Compound & Space group & System & Functional & Work function [eV] \\
\hline
(110) Ca₂AgIn surface & Fm3̄m, #225 & 5.3 Å slab & PBEsol & 3.07 \\